First-principles data

## Si dangling bond (backed by three Si) with added OH near the interface of nitrided SiO2 on Si(001), z = 1.4 Å into Si, with z = 0 at interface 1
r2SCAN results
remark: one site in one model; the site was built around H, so may be tight; a lower structure may be missing; not checked against measurements
binding energy (positive if bound) relative to a free OH radical (charge 0 before and after): 4.71 eV
binding energy (positive if bound) relative to a free OH radical (Fermi level at the VBM of Si): 4.71 eV
binding energy (positive if bound) relative to a free OH radical (Fermi level at mid-gap of Si): 4.71 eV
binding energy (positive if bound) relative to a free OH radical (Fermi level at the CBM of Si): 4.52 eV

## Si dangling bond (backed by two N and one O) with added OH near the interface of Si4O5N2 on Si(001), depth in a-Si<sub>4</sub>O<sub>5</sub>N<sub>2</sub> = 1.9 Å, relative to interface 1
HISS results
remark: one site in one model; the site was built around H, so may be tight; a lower structure may be missing; not checked against measurements
binding energy (positive if bound) relative to a free OH radical (charge 0 before and after): 5.73 eV
binding energy (positive if bound) relative to a free OH radical (Fermi level at the VBM of Si): 4.44 eV
binding energy (positive if bound) relative to a free OH radical (Fermi level at mid-gap of Si): 5.15 eV
binding energy (positive if bound) relative to a free OH radical (Fermi level at the CBM of Si): 5.73 eV

## Ga dangling bond (backed by two As and one O) with added OH near the interface of Al2O3 on cation-terminated In0.5Ga0.5As(001), In<sub>0.5</sub>Ga<sub>0.5</sub>As side, 0.4 Å from interface 1, i.e. the upper (001) face of In<sub>0.5</sub>Ga<sub>0.5</sub>As with cation termination meeting Al<sub>2</sub>O<sub>3</sub>
HSE06 results
remark: one site in one model; the site was built around H, so may be tight; a lower structure may be missing; not checked against measurements
binding energy (positive if bound) relative to a free OH radical (charge 0 before and after): 4.07 eV
binding energy (positive if bound) relative to a free OH radical (Fermi level at the VBM of In0.5Ga0.5As): 3.22 eV
binding energy (positive if bound) relative to a free OH radical (Fermi level at mid-gap of In0.5Ga0.5As): 3.48 eV
binding energy (positive if bound) relative to a free OH radical (Fermi level at the CBM of In0.5Ga0.5As): 3.74 eV

## Si dangling bond (backed by two Si and one O) with added OH near the interface of Al2O3 on Si(001), 0.6 Å inside the Si from interface 2, where its bottom (001) surface meets Al<sub>2</sub>O<sub>3</sub>
HISS results
remark: one site in one model; the site was built around H, so may be tight; a lower structure may be missing; the passivant also bonds to other atoms; not checked against measurements
binding energy (positive if bound) relative to a free OH radical (charge 0 before and after): 5.19 eV
binding energy (positive if bound) relative to a free OH radical (Fermi level at the VBM of Si): 4.79 eV
binding energy (positive if bound) relative to a free OH radical (Fermi level at mid-gap of Si): 5.19 eV
binding energy (positive if bound) relative to a free OH radical (Fermi level at the CBM of Si): 4.56 eV